DFT results

formula; space group; system; functional; remark; result
Mg2WMoO8; C2; -; DFT (PBE); -; mean separation ⟨d⟩ between magnesium and its 8 closest neighbors 2.384 Å
Ru2 S1 Sb2 Te1 (001); P2₁; slab thickness = 6.0 Å; DFT (PBE); -; "mean nearest-neighbour (NN) spacing 2.429 Å; height difference between the highest and lowest nuclei in the film 4.890 Å; smallest interatomic separation 2.220 Å"
Cs1 Er1 Se4; P4/nbm; -; HSEsol; not the ground state; magnetic moment per atom 0.5 μB/atom
GeSnO4; Cmmm; (010) surface, 13.3 Å film; r2SCAN meta-GGA; -; EA 6.2 eV
Pt1 S2 Se2 Sn1; -; two-dimensional (2D) nanosheet; LAK; -; IP 5.8 eV
ordered GaP₀.₅Sb₀.₅ (112̄0); P3m1; slab thickness = 8.1 Å; DFT (PBE); -; IP 4.8 eV
TiNbMo2; Imm2; (010) surface, 8.8 Å film; DFT (PBEsol); -; "mean nearest-neighbour (NN) spacing 2.618 Å; height difference between the highest and lowest nuclei in the film 6.574 Å; smallest interatomic separation 2.580 Å"
ordered Hf₀.₆Zr₀.₄S₂; C2/m; -; PET-MAD-S 1.6+D3(BJ) (machine-learned potential); without LO-TO splitting; highest phonon wavenumber at q = 0 (without LO–TO splitting) 339 cm^-1
zincblende CuCl (110); -; slab thickness = 17.3 Å; DFT (PBE); doubtful: the cells may differ in a second way, such as a distortion that only some of them made, so their differences needn't come from the stated change; "mean nearest-neighbour (NN) spacing 2.258 Å; height difference between the highest and lowest nuclei in the film 17.19 Å; smallest interatomic separation 2.230 Å"
ordered In₀.₇₅Ga₀.₂₅Se; Pm; two-dimensional (2D) nanosheet, number of layers: 2; PBE+D3(BJ); doubtful; IP 5.7 eV
In1 Te1; -; two-dimensional (2D) nanosheet; DFT (PBEsol); -; EA 3.8 eV
Cu5 Ni1 (100); C2/m; slab thickness = 18.4 Å; DFT (PBEsol); -; specific surface energy 1.7 J m-2